Computed values

According to RPBE on r²SCAN geometries, Y diffusing by the vacancy mechanism in Ni$_{2}$Si (space group #62) (substitutional on the Ni site, paired with a Ni vacancy, b < a < c setting) (remark: not checked against measurements; an upper bound; activation energies built on it missed their lab check) has an energy barrier for migration parallel to [100] of 1.45 eV, an upper bound on the migration barrier for three-dimensional diffusion of 1.69 eV and an energy of the highest solute–vacancy exchange transition state above the lowest-energy solute–vacancy pair of 0.99 eV.

At the RPBE//rev-vdW-DF2 level, CHNC(CH$_{3}$)NCH(ads) → CHNC(CH$_{3}$)NC(ads) + H(ads) on RuAl(110) with mixed Al/Ru termination (remark: not checked against measurements) shows a Δ$_{r}$E for separately adsorbed species of -0.77 eV.

At the DD-PBE0 on HSE06 geometries level, the Te–Si complex (Te$_{\mathrm{P}}$–Si$_{\mathrm{Ga}}$) in zinc blende GaP (charge +1, spin 1/2, about C3v symmetry, nucleus: P with 4 Ga at 2.36 Å, 5.52 Å from the atom with the most spin, mean of 3 alike) (remark: this charge is never the stable one; the isotropic part lacks core polarization) shows an isotropic ³¹P hyperfine coupling constant of 45.0 MHz and a dipolar ³¹P hyperfine coupling T (A∥ = A$_{iso}$ + 2T) of 3.22 MHz.

According to r²SCAN on r²SCAN+rVV10 geometries, intact adsorbed HfCl4 on bare Cu(100) (coverage 0.99 per nm²) has a work function after adsorption of 4.81 eV.

At the r²SCAN+rVV10 level, monoclinic (P21/c) Hf0.5Zr0.5O2 with Er on 6.25% of the cation sites and compensating vacancies on 1.56% of the O sites (clamped to the polar phase's (001) plane at +2% biaxial strain, in its own lowest orientation, one quasi-random Hf15Zr15Er2O63 cell) (remark: not checked against measurements) shows a relative energy with respect to the ferroelectric Pca2_1 film of -62.0 meV per formula unit.

According to r²SCAN+rVV10, Zr-site co-substituted BaZrO$_{3}$ perovskite (1 Y + 1 Nb, 8-f.u. cell) (most stable ordering identified (P4/m), optimized at zero stress) (remark: not checked against measurements) has an avg. bond distance for Y of 2.210 Å, a d$_{min}$ of Y bonds of 2.190 Å, an effective number of nearest neighbors around Y of 6, a maximum atomic displacement of Y relative to its ideal position of 0.00 Å and a maximum atomic displacement of O relative to its ideal position of 0.30 Å.

According to RPBE//rev-vdW-DF2, SiCl$_{3}$CH$_{3}$* dissociating to CH$_{3}$* + SiCl$_{3}$* on Mo/Si-terminated tetragonal MoSi$_{2}$ (110) (remark: DFT didn't follow the whole path) has an activation energy from the adsorbed reactant of 1.60 eV and an energy of the activated complex relative to the reactant in the gas phase of 1.37 eV.

According to rev-vdW-DF2, the reaction Rh(hfac)(CO)2* → Rh(CO)2* + hfac* on Rh(111) precovered with 10.2 Si per nm² (1.57 nm² cell, hfac: hexafluoroacetylacetonate) (remark: this method missed its lab check on clean surfaces' barriers; it binds differently on the clean surface) has a transition-state energy relative to that on the clean surface, both referenced to the gas phase of -0.23 eV.

At the PBEsol level, antimony cluster (n = 3) on a bare ZrN(100) substrate (lowest total energy among the structures sampled, no cluster-surface reaction) (remark: the same calculation in r2SCAN+rVV10 missed its lab check) shows a binding energy per atom relative to isolated adatoms (positive = bound) of -0.20 eV and an energy released per atom on forming the adsorbed cluster from free gas-phase atoms (positive if exothermic) of 3.31 eV.

At the ωB97X-D3(BJ) level, gaseous NbPhCl4⁻ (doublet, anion of: tetrachloro(phenyl)niobium) shows a largest ∠Cl–Nb–Cl of 179 °.

According to HSE06+D3(BJ)//r²SCAN+rVV10, a single Zr adatom on monolayer MoSe2 (remark: the same calculation in r2SCAN+rVV10 missed its lab check on metal adatoms; the adatom is metastable, as it's lower once it enters or rearranges the surface) has an adatom adsorption energy, E$_{ads}$ = E(slab+atom) − E(slab) − E(atom) of -2.708 eV.

According to HSE06 (partly with r²SCAN force constants) + T-matrix and Boltzmann transport, Si on In's site in wurtzite InN (space group P63mc) (charge +1, no free-carrier scattering, 1e20 defects/cm³, averaged over directions) (remark: the same calculation in r2SCAN missed its lab check on dopants that give free carriers; the defect's scattering is probably a little low) has a phonon thermal conductivity at room temperature with mean free paths limited to 20 nm by boundary scattering of 9.87 W/m·K, a phonon thermal conductivity at room temperature with mean free paths limited to 100 nm by boundary scattering of 21.1 W/m·K and a phonon thermal conductivity at room temperature with mean free paths limited to 1000 nm by boundary scattering of 40.5 W/m·K.

According to r²SCAN ΔSCF, a Ga atom (neighbours O at 1.90, 1.91, 1.97 and 2.05 Å; H at 1.57 Å; nearest metal Ga at 3.04 Å; 1.57 Å from the defect) at interstitial H (charge -1; as H on metal; nearest metals Ga at 1.6 Å, Ga at 2.5 Å, Ga at 3.0 Å, Ga at 3.2 Å and Ga at 3.3 Å) in amorphous Ga2O3 (remark: not checked against measurements; a learned potential made the glass; usually not the lowest form at this charge; includes a lasting rearrangement of the glass; without the cell's charged background, about 0.2 eV higher per unit of positive charge) has a Ga 2p chemical shift in binding energy, referenced to the average of all Ga sites in the defect-free film of -0.66 eV.

At the rev-vdW-DF2//r²SCAN+rVV10 level, the reaction Hf* + 4 F* + 3 Si(CH3)3(OCH3)(g) → Hf vacancy + HfF(OCH3)3(g) + 3 SiF(CH3)3(g) at a top Hf atom (originally bonded to 6 F) on HfF4(-111) (1.78 nm² cell) (remark: r2SCAN+rVV10 missed its lab check on which materials etch) shows an overall reaction energy per removed atom of 2.07 eV.

According to rev-vdW-DF2, the band of the Si-H stretch of SiH bonded to three Si (one mode per cell) at the reacting site before the step Br* + H* → HBr(g) (at the two atoms of one dimer (Si-Br and Si-H)) on slab of Si(001) with an otherwise unterminated 2×1 surface (simulation cell of 2.4 nm²) (remark: not checked against measurements) has an infrared intensity I$_{⊥}$ (per cell, field perpendicular to the surface plane) of 11 km/mol.

According to all-electron r²SCAN ΔSCF on r²SCAN+rVV10 geometries, a C atom (bonded to 3 H and C; one of 3 alike) of gaseous tert-butanol (tBuOH) (one molecule in free space) has a C 1s binding energy shift relative to C bonded to 4 H in gas-phase CH$_{4}$ of -0.33 eV.

According to transition-state theory with Eckart tunneling on r²SCAN-D4//ωB97X-D3(BJ), the gas-phase silylation MoHCp(CO)3 + Si2H6 → Mo(SiH3)Cp(CO)3 + SiH4 (remark: not checked against measurements) has a log₁₀ of the rate coefficient in cm³ molecule⁻¹ s⁻¹ at 100 °C in the high-pressure limit of -51.1, a log₁₀ of the rate coefficient in cm³ molecule⁻¹ s⁻¹ at 200 °C in the high-pressure limit of -43.5, a log₁₀ of the rate coefficient in cm³ molecule⁻¹ s⁻¹ at 300 °C in the high-pressure limit of -38.5 and a log₁₀ of the rate coefficient in cm³ molecule⁻¹ s⁻¹ at 400 °C in the high-pressure limit of -34.9.

According to r²SCAN with semicore states, an O atom (bonded to 4 In at 2.12 to 2.29 Å) in amorphous indium gallium oxide with an atomic In:Ga ratio of 3:1 (defect-free, melt-quenched sample 8) (remark: such values missed their lab check; a learned potential made the glass) has a ¹⁷O quadrupole coupling C_Q (eQV_zz/h) of 2.47 MHz.

At the LAK on r²SCAN geometries level, an H atom (neighbours Ga at 1.53 Å (which has 3 O), In at 2.32 Å (6 O); nearest O at 2.26 and 2.78 Å) at interstitial H (charge -1; as H on metal; nearest metals Ga at 1.5 Å, In at 2.3 Å, Ga at 3.4 Å, Ga at 3.7 Å and Zn at 3.8 Å) in amorphous In-Ga-Zn oxide (In:Ga:Zn = 3:2:1) (remark: such values missed their lab check, which had only other elements; a learned potential made the glass; usually not the lowest form at this charge; includes a lasting rearrangement of the glass) shows a ²H quadrupole coupling C_Q (eQV_zz/h) of 0.091 MHz and a η (EFG) of 0.11.

According to r²SCAN, a monolayer of AlGaTe$_{3}$ adopting the α-In$_{2}$Se$_{3}$ structure, layer sequence Te–Ga–Te–Al–Te from top to bottom (relative to polar (tetrahedral site at bottom), AbCaB stacking with both metal sites octahedral and the middle anion centred, polar lattice) (remark: not checked against measurements; the gap closes away from the polar form, so it's sensitive to the k-mesh; the polar form is unstable) has an energy relative to the polar phase of 271.90 meV per 5-atom cell.

At the HSEsol level, the Sr–Hf complex (Sr$_{\mathrm{La}}$–Hf$_{\mathrm{Al}}$) in rhombohedral perovskite LaAlO$_{3}$ (lowest-energy configuration for each charge state) (remark: rough, as the host's stress is far from linear; not checked against measurements) shows a V$_{rel}$ (q = +2, E$_{F}$ = VBM) of 17.2 Å3 and a trace of the relaxation volume tensor for q = +2, E$_{F}$ at the CBM of 13.6 Å3.

According to harmonic transition-state theory on r²SCAN+rVV10//rev-vdW-DF2, the reaction Hf(NH)Br4* → Hf(HBr)NBr3* on Hf/N-terminated HfN(100) (remark: the same calculation in rev-vdW-DF2 missed its lab check on barriers; no saddle was found on the path) has a base-10 logarithm of the forward reaction rate constant in s⁻¹ at 200 °C of -10.8, a base-10 logarithm of the forward reaction rate constant in s⁻¹ at 300 °C of -6.4 and a base-10 logarithm of the forward reaction rate constant in s⁻¹ at 400 °C of -3.3.

According to RPBE on r²SCAN geometries, hafnium in place of an titanium atom in amorphous Ru$_{50}$Ti$_{50}$ (average over sites) (remark: not checked against measurements; a learned potential made the glass; some hops don't start from their lowest state; only 1 site gave a value; sites were chosen for an easy hop of the host's atom) has a binding energy to a neighboring Ti vacancy (positive = attractive) of -0.04 eV and an energy barrier for hopping into an adjacent Ti vacancy of 0.45 eV.

According to r²SCAN, the Be–In complex (Be$_{\mathrm{i}}$–In$_{\mathrm{Ga}}$) in wurtzite GaN (lowest-energy configuration for each charge state) (remark: not checked against measurements) has a lowest principal value of the elastic dipole tensor for q = +2, E$_{F}$ = E$_{VBM}$ (positive = expansive) of 17.4 eV, an elastic dipole P$_{mid}$ (intermediate eigenvalue, positive for outward expansion of the crystal), charge +2, E$_{F}$ = VBM of 17.8 eV and a highest principal component of the elastic dipole tensor, P$_{max}$ (charge state +2, Fermi level at the valence band maximum, positive for expansion of the host) of 19.4 eV.

At the RPBE on rescaled PBEsol geometries level, an isolated 1.84 nm thick (11-20) slab of Co (space group #194) (15 atomic layers thick, [0001] transport direction, T = 300 K) (remark: not checked against measurements; a lower magnetic state may have been missed) shows a conductance per unit width in the ballistic limit (Fermi energy shifted by -0.2 eV) of 24.6 G₀/nm, a conductance per unit width in the ballistic limit (Fermi energy shifted by -0.1 eV) of 24.8 G₀/nm, a conductance per unit width in the ballistic limit (Fermi energy shifted by +0.1 eV) of 27.2 G₀/nm and a conductance per unit width in the ballistic limit (Fermi energy shifted by +0.2 eV) of 28.1 G₀/nm.

According to r²SCAN, an In atom (bonded to 5 O; to 6 O without the defect; 3.44 Å from the defect) at an O vacancy with one H 2.0 Å away (charge -1; as H on metal; the missing O was bonded to 1 In, 1 Ga and 1 Zn; the metals nearest to the vacant site are Zn at 1.6 Å, Ga at 1.7 Å, In at 2.3 Å, Zn at 3.4 Å and In at 3.4 Å) in amorphous In-Ga-Zn oxide (In:Ga:Zn = 5:1:6) (remark: such values missed their lab check, which had only other elements; a learned potential made the glass; it may ionize in a larger cell; metals trap two of the electrons, and in HSE06 such forms are almost never as stable as charge +1) has a ¹¹⁵In quadrupole coupling C_Q (eQV_zz/h) of -267 MHz and a η (EFG) of 0.82.

According to rev-vdW-DF2, Cl adsorbed on the Al/Ni-terminated (110) surface of NiAl with 12.8 preadsorbed H atoms per nm² (A = 0.94 nm²) has a nearest-neighbour Cl_ads–Al_surf distance of 2.38 Å.

According to PBEsol on HSE06 geometries, Ti on Mg's site next to a vacancy of O in MgO (space group Fm-3m) (charge 0, spin 1, about C4v symmetry, nucleus: Ti with 5 O at 2.14 to 2.27 Å, part of the defect and with the most spin) (remark: transition-metal guests' couplings missed their lab check; the orbital term is left out, and may be large) has a dipolar hyperfine constant T for ⁴⁷Ti (A∥ = a$_{iso}$ + 2T) of -6.55 MHz.

According to HSE06, a B antisite on the N site in cubic BN (total spin moment of 1 μB in the +1 charge state and 2 μB in the 0 charge state) (remark: the spin is unsure; such values missed their lab check) has a photoluminescence linewidth at 0 K for recombination of a conduction-band electron with the defect in charge state +1 of 0.88 eV.

According to r²SCAN+rVV10 on rev-vdW-DF2 geometries, an ordered monolayer of the silanetriol C10H7F17O3Si (O-H* + R-Si(OH)3 → O-Si(OH)2R* + H2O, R = 1H,1H,2H,2H-perfluorodecyl) on α-quartz SiO2(10-10) with 7.6 vicinal silanols per nm² (remark: this kind of calculation missed its lab check; the silanes aren't cross-linked) has a grafting density σ with the lower energy per molecule (tested at 2.55 and 3.82) of 3.82 molecules/nm².

According to r²SCAN, Si substituting for Al at the Sb core of a 30° Shockley partial in AlSb (space group #216) (Burgers vector 1/6⟨112⟩, line along ⟨110⟩, glide plane (111), core structure: glide set, with its core atoms paired along the line, one defect per 17.5 Å of line) has a shortest interatomic distance to Si at the core in charge state -1 of 2.56 Å, a Löwdin charge on Si at the dislocation core in charge state -1 of 0.06 e, a distance from the dislocation core center to the most stable site, q = -1 of 3.6 Å and an excess Voronoi volume of its most stable site in the clean dislocation core, for charge state -1 of -0.3 %.

At the RPBE//rev-vdW-DF2 level, the reaction Mo2N(s) + MoBr4(g) → 2 MoBr2(s) + MoN(s) (remark: this method missed its lab check, putting depositions too far uphill) shows a ΔE$_{elec}$ of reaction of -1.10 eV, a Δ$_{r}$G at 200 °C, p$_{i}$ = 1 bar for every gas of 0.18 eV, a Δ$_{r}$G at 300 °C, p$_{i}$ = 1 bar for every gas of 0.43 eV and a Δ$_{r}$G at 400 °C, p$_{i}$ = 1 bar for every gas of 0.68 eV.